First-principles data

Within r2SCAN+SOC, a Sb-on-Ge substitution in half-Heusler ZrNiGe [F-43m, No. 216] (site fraction 1/8) is found to have a substitution energy of 0.40 eV.
Within vdW-DF-cx, a (100)-oriented surface of CoPtPdNi [I-4m2, No. 119] (7.5-Å-thick slab) is found to have a magnetic moment per atom of 0.87 μB per atom.
Within DFT-r2SCAN, a neutral Cu vacancy (7-fold site) in YCu3Ga2 [P63/mmc] (36-atom cell) is found to have a mean outward displacement of first-shell atoms from the defect site of -0.143 angstrom and a max. displacement of host atoms of 0.317 angstrom.
Within DFT-HSE06, a neutral Mn vacancy in CsMnCl3 [Pm-3m] (40-atom cell) is found to have a theoretical largest spacing between adjacent energy levels near the Fermi level of 2.999 eV, a net spin magnetization integrated over the cell of 3 Bohr magnetons and a maximum local spin moment of 4.504 Bohr magnetons.
Within DFT (LDA), a (11-20)-oriented surface of O3-NaTiS2 (13.9-Å-thick slab) is found to have an electronic density of states near the Fermi level (within about 0.2 eV) of 0.545 states/eV per atom.
Within DFT-PBEsol, TaRh2Al [I4/mmm, No. 139] is found to have a V/N of 14.6 Å³/atom.
Within DFT-HSE06, In2MnTi2S6 [C2/m, No. 12] is found to have a maximum local spin moment of 4.419 Bohr magnetons.
Within DFT-r2SCAN, Sc9HfAl2 [P4/mmm, No. 123] is found to have an a of 4.455 angstrom and a cell parameter along the c axis of 13.62 angstrom.